First-principles data

hexagonal GaN, (Va$_{N}$ + Sn$_{Ga}$) complex, charge +1, spin 1/2, about C1 symmetry, nucleus: Ga with 4 N at 1.94 to 1.96 Å, 5.18 Å from the atom with the most spin by PBEsol on HSE06 geometries => ⁶⁹Ga quadrupole coupling constant 7.81 MHz, atomic spin population (Voronoi partitioning) 0.009 electrons
TMS-functionalized SiO$_2$(101) (α-cristobalite, 2.4 OTMS and 2.4 OH per nm²), band of the symmetric C-H stretch of CH3 bonded to Si (5 modes per cell) at the reacting site after the step O-H* + SiMe3(NMe2) → O-SiMe3* + HNMe2, 1.6 nm² surface cell by r2SCAN+rVV10 (remark: such values missed their lab check in r2SCAN+rVV10; one of several forms of this termination; the product may have lower forms) => mean harmonic wavenumber weighted by IR intensity 3019 cm⁻¹, anharmonic wavenumber ν̃_anh (Morse approximation) 2893 cm⁻¹, harmonic wavenumber ν̃ of the deuterated analogue (D instead of H) 2171 cm⁻¹
oxygen interstitial in a-In$_2$O$_3$ by DFT (r2SCAN) (remark: a learned potential made the glass; not checked against measurements, and a related check on crystals missed) => standard deviation among sites of the thermodynamic charge transition level (0/-2) 0.22 eV, standard deviation over sites of the (0/-2) transition level above the valence band maximum 0.27 eV
SiCH3 on the Si-terminated (110) surface of Mo5Si3 by r2SCAN+rVV10//rev-vdW-DF2 (remark: the same calculation in rev-vdW-DF2 missed its lab check) => formation energy referenced to gas-phase CH$_4$, SiH$_4$ and H$_2$ -0.45 eV
the aqueous cleavage of the Si-N bond of SiF3-N(SiH3)2 (a cluster model of silicon nitride) by acid hydrolysis with H3O⁺, 6 further explicit waters, etchant at 1 mol/L, associative path by ωB97M-V/SMD//B3LYP-D4 (remark: this method missed its lab check; probably too high, as the hydronium must stay beside the bond; ωB97M-V's Si-N barriers are far below those from measured etch rates) => ΔE‡_elec(gas) contribution to ΔG‡ (25 °C) -14.8 kJ/mol, continuum solvation contribution to the Gibbs energy of activation at 25 °C -9.0 kJ/mol, ΔZPE term of the free-energy barrier ΔG‡ at 25 °C 7.5 kJ/mol, finite-temperature enthalpy correction to the Gibbs free energy barrier (without ZPVE) at 25 °C 0.0 kJ/mol, entropic contribution (−TΔS‡) to the Gibbs free energy of activation at 25 °C 54.3 kJ/mol
gas-phase oxidative addition of CH$_3$CH$_2$I to Mo(C$_6$H$_6$)(CO)$_2$ to form Mo(C$_2$H$_5$)(C$_6$H$_6$)I(CO)$_2$ by ωB97M-V//ωB97X-D3(BJ) (remark: this method missed its lab check on transition metals' reaction enthalpies; the path may end in a higher isomer of the product) => enthalpy of reaction at 298 K -151.9 kJ/mol, Gibbs free energy of reaction at 100 °C and 1 bar -82.7 kJ/mol, Gibbs free energy of reaction at 200 °C and 1 bar -63.9 kJ/mol, Gibbs free energy of reaction at 300 °C and 1 bar -45.4 kJ/mol, Gibbs free energy of reaction at 400 °C and 1 bar -27.0 kJ/mol
amorphous Si$_3$N$_4$ bearing fluorine and NH in a rearranged geometry, one impact of a neutral 25 eV Cl atom, normal incidence, b(H) = 1.77 Å and b(N) = 1.30 Å, with H 0.7 Å above the top and N at it, T$_s$ = 0 K, depth counted from the highest atom of the host, positive below by r2SCAN molecular dynamics (remark: one trajectory, not a mean; a learned potential made the glass) => projectile–nearest-atom separation at 0.8 fs 3.03 Å, projectile–nearest-atom separation at 6.1 fs 2.53 Å, projectile–nearest-atom separation at 11.5 fs 2.14 Å, projectile–nearest-atom separation at 16.9 fs 1.81 Å, projectile–nearest-atom separation at 23.4 fs 1.69 Å, projectile–nearest-atom separation at 31.1 fs 1.61 Å
amorphous gallium-zinc oxide (5:1 Ga:Zn), O atom (bonded to 2 Ga and 1 Zn at 1.81 to 1.98 Å), undefected host, quenched structure no. 5 by LAK on r2SCAN geometries (remark: such values missed their lab check; a learned potential made the glass) => ¹⁷O QCC (C_Q) 5.63 MHz
amorphous SiO2 on amorphous InGaZnO4 (model 2), O atom (bonded to 1 H at 1.01 Å, 1 Ga at 1.89 Å and 1 In at 2.19 Å; bonded to the added H; 4.7 Å into the amorphous InGaZnO4 from the interface) at Al on Ga's site with added H (charge +1; 6.3 Å into the amorphous InGaZnO4 from the interface) in a stack by HSE06 ΔSCF (remark: atoms' shifts narrowly missed their lab check; one small model of the interface; includes a wider rearrangement of the stack) => O 1s binding energy shift relative to the average inside the defect-free amorphous InGaZnO$_4$ 1.41 eV
H/Si(100)-(2×1) with one H at each end of every dimer, reaction Si-H* + Pt(acac)2 → Si-Pt(acac)* + Hacac (ligand exchange on a hydrogen-ended surface), cell area 1.18 nm² by transition-state theory on HSE06-D3(BJ)//r2SCAN+rVV10 (remark: not checked against measurements; a higher saddle may lie on the way; crowded by its periodic images) => common logarithm of the rate coefficient in s⁻¹ for reaction from the adsorbed state at T = 100 °C -3.2, common logarithm of the rate coefficient in s⁻¹ for reaction from the adsorbed state at T = 200 °C 0.2, common logarithm of the rate coefficient in s⁻¹ for reaction from the adsorbed state at T = 300 °C 2.4, common logarithm of the rate coefficient in s⁻¹ for reaction from the adsorbed state at T = 400 °C 3.9
cubic BN (F-43m) with Ge on 3.12% of the N sites (2.7×10²¹ cm⁻³), periodic array of neutral dopants, at the undoped r2SCAN lattice, site symmetry 3m, no spin-orbit coupling by LAK on r2SCAN geometries (remark: not checked against measurements; another form is close in energy, and other methods may prefer it) => fraction of the conduction band edge state on germanium 3.9 %, conduction-band-edge spin splitting ΔE$_c$ (minority − majority) 0.045 eV
amorphous indium gallium zinc oxide with an atomic ratio of In:Ga:Zn = 5:1:6, Zn atom (neighbours O at 1.93, 1.97 and 2.04 Å; H at 1.71 Å; nearest metal Zn at 2.93 Å; 1.71 Å from the defect) at an O vacancy holding one H (charge -1; as H on metal; the missing O was bonded to 4 Zn; nearest metals Zn at 1.8 Å, Zn at 1.9 Å, Zn at 2.1 Å, Zn at 2.1 Å and Ga at 3.5 Å) by r2SCAN ΔSCF (remark: not checked against measurements; a learned potential made the glass; it may ionize in a larger cell; metals trap two of the electrons, and in HSE06 such forms are almost never as stable as charge +1; without the cell's charged background, about 0.2 eV higher per unit of positive charge) => Zn 2p core-level binding energy shift relative to the Zn average in the defect-free film 0.14 eV
NiF$_2$ (110) surface, reaction Ni* + PMe3(g) → Ni(PMe3)* at a top Ni atom (originally bonded to 5 F), 1.20 nm² supercell by HSE06-D3(BJ)//r2SCAN+rVV10 (remark: not checked against measurements) => reaction energy ΔE for taking up the ligand -2.07 eV
substitutional Mo on Ti sites at the (131) twin boundary of C54-TiSi$_2$, one solute per 0.73 nm² of boundary, lattice parameters ordered a < b < c by DFT (r2SCAN) (remark: not checked against measurements) => solute-induced change in the work of separation per solute atom in the Rice-Wang model, lowest-energy site on either fracture surface (negative = embrittling) -0.15 eV, change in work of separation per area, solute in the most favourable surface site on either side of the fracture -0.03 J m⁻², energy to transfer the solute from a substitutional site in bulk TiSi$_2$ to its most stable site on either fracture surface -0.07 eV
vacant O site in amorphous InGaZnO$_4$ (3 K/ps quench), mean across sites by HISS + transition-state theory with r2SCAN prefactors (remark: a learned potential made the glass; not checked against measurements) => log10 vacancy hopping rate [s⁻¹], lowest-E$_a$ jump, charge +2, 100 °C 2.0, log10 vacancy hopping rate [s⁻¹], lowest-E$_a$ jump, charge +2, 250 °C 5.2, log10 vacancy hopping rate [s⁻¹], lowest-E$_a$ jump, charge +2, 400 °C 6.9
amorphous indium gallium zinc oxide with an atomic ratio of In:Ga:Zn = 3:1:1, In atom (bonded to 5 O and 1 H; to 5 O without the defect; 2.03 Å from the defect) at interstitial H (charge -1; as H on metal; nearest metals In at 1.8 Å, In at 2.0 Å, Ga at 3.2 Å, Zn at 3.3 Å and Ga at 3.5 Å) by DFT (r2SCAN) (remark: such values missed their lab check, which had only other elements; a learned potential made the glass; usually not the lowest form at this charge) => ¹¹⁵In NQCC (C_Q) -110 MHz, EFG asymmetry parameter η 0.61